First-principles data

[r2SCAN] rhombohedral Ti12Co14Al33 (R3m), H interstitial: interstitial hydrogen binding energy = 0.32 eV, change in cell volume induced by one extra hydrogen atom = 0.8 Å³, change in total magnetic moment of the cell on adding one H atom = 0.44 μ_B
[r2SCAN] LaMgPd (P-62m), interstitial H: interstitial hydrogen binding energy = 0.40 eV, change in cell volume induced by one extra hydrogen atom = 0.9 Å³, change in total magnetic moment of the cell on adding one H atom = 0.00 μ_B
[r2SCAN] tetragonal Nb2MoSb (P42/mmc), H interstitial (remark: in a cell of 8 atoms): interstitial hydrogen binding energy = -0.24 eV, change in cell volume induced by one extra hydrogen atom = 3.2 Å³
[r2SCAN] La3CrRu9Rh2As36 (P-3), interstitial H: interstitial hydrogen binding energy = -0.50 eV, change in cell volume induced by one extra hydrogen atom = 1.3 Å³, change in total magnetic moment of the cell on adding one H atom = -0.91 μ_B
[r2SCAN] tetragonal YNi2P2 (I4/mmm), H interstitial: interstitial hydrogen binding energy = -1.23 eV, change in cell volume induced by one extra hydrogen atom = 3.9 Å³, change in total magnetic moment of the cell on adding one H atom = 0.00 μ_B
[r2SCAN] cubic CaLaNi4 (F-43m), H interstitial: interstitial hydrogen binding energy = 0.37 eV, change in cell volume induced by one extra hydrogen atom = 5.6 Å³, change in total magnetic moment of the cell on adding one H atom = 0.00 μ_B
[r2SCAN] cubic NdMg3 (Fm-3m), H interstitial (remark: 4f moments left out): interstitial hydrogen binding energy = 0.20 eV, change in cell volume induced by one extra hydrogen atom = -0.6 Å³, change in total magnetic moment of the cell on adding one H atom = 0.00 μ_B
[r2SCAN] hexagonal KGd2H2S2 (P63/mmc), H self-interstitial: interstitial hydrogen binding energy = 0.69 eV, change in cell volume induced by one extra hydrogen atom = -3.8 Å³, change in total magnetic moment of the cell on adding one H atom = -0.69 μ_B
[r2SCAN+rVV10] TbYAs2 (P4/mmm), interstitial H (remark: in a cell of 8 atoms): interstitial hydrogen binding energy = -1.06 eV, change in cell volume induced by one extra hydrogen atom = 1.1 Å³
[r2SCAN] NiAs-type IrSb, H interstitial (remark: in a cell of 12 atoms): interstitial hydrogen binding energy = -0.73 eV, change in cell volume induced by one extra hydrogen atom = 6.3 Å³
[r2SCAN] cubic Ir2BeSi (Fm-3m), H interstitial: interstitial hydrogen binding energy = -2.03 eV, change in cell volume induced by one extra hydrogen atom = 5.0 Å³, change in total magnetic moment of the cell on adding one H atom = 0.00 μ_B
[r2SCAN] cubic Ta3VC4 (Pm-3m), H interstitial (remark: in a cell of 16 atoms): interstitial hydrogen binding energy = -1.71 eV, change in cell volume induced by one extra hydrogen atom = 3.2 Å³
[r2SCAN] TiV2C3 (C2/m), interstitial H: interstitial hydrogen binding energy = -1.45 eV, change in cell volume induced by one extra hydrogen atom = 3.8 Å³, change in total magnetic moment of the cell on adding one H atom = 0.00 μ_B
[r2SCAN] cubic ZrTaCo4 (F-43m), H interstitial: interstitial hydrogen binding energy = -0.14 eV, change in cell volume induced by one extra hydrogen atom = 3.5 Å³
[r2SCAN] orthorhombic AuAl (Pnma), H interstitial (remark: in a cell of 16 atoms): interstitial hydrogen binding energy = -1.12 eV, change in cell volume induced by one extra hydrogen atom = 6.3 Å³
[r2SCAN+rVV10] cubic LiPdIn2 (Fm-3m), H interstitial: interstitial hydrogen binding energy = -0.94 eV, change in cell volume induced by one extra hydrogen atom = 8.7 Å³, change in total magnetic moment of the cell on adding one H atom = 0.00 μ_B
[r2SCAN] LaUPt2 (Pmmn), interstitial H: interstitial hydrogen binding energy = 0.34 eV, change in cell volume induced by one extra hydrogen atom = 2.1 Å³, change in total magnetic moment of the cell on adding one H atom = 0.20 μ_B
[r2SCAN] cubic ScZr3N3 (Pm-3m), H interstitial: interstitial hydrogen binding energy = 0.70 eV, change in cell volume induced by one extra hydrogen atom = 0.7 Å³
[r2SCAN] tetragonal Ni2Pd3Pt5 (P4/mmm), H interstitial: interstitial hydrogen binding energy = 0.04 eV, change in cell volume induced by one extra hydrogen atom = 2.4 Å³, change in total magnetic moment of the cell on adding one H atom = -1 μ_B, total moment difference M_tot(host) − M_tot(host + one H atom) = 1.00 μ_B
[r2SCAN] CaScMg7Sn (Cmcm), interstitial H: interstitial hydrogen binding energy = 0.53 eV, change in cell volume induced by one extra hydrogen atom = -0.3 Å³, change in total magnetic moment of the cell on adding one H atom = 0.00 μ_B
[r2SCAN] Ni2AlSi3 (Pn-3m), interstitial H (remark: sensitive to the k-mesh): interstitial hydrogen binding energy = -1.28 eV
[r2SCAN] L12 TaCo3, H interstitial: interstitial hydrogen binding energy = 0.27 eV, change in total magnetic moment of the cell on adding one H atom = -0.94 μ_B
[r2SCAN] orthorhombic Y3NiPd (Pnnm), H interstitial: interstitial hydrogen binding energy = 1.08 eV, change in cell volume induced by one extra hydrogen atom = 4.0 Å³, change in total magnetic moment of the cell on adding one H atom = -0.90 μ_B
[r2SCAN+rVV10] tetragonal Sc5BiSb4 (I4/m), H interstitial: interstitial hydrogen binding energy = -1.00 eV, change in cell volume induced by one extra hydrogen atom = 2.3 Å³, change in total magnetic moment of the cell on adding one H atom = 0.00 μ_B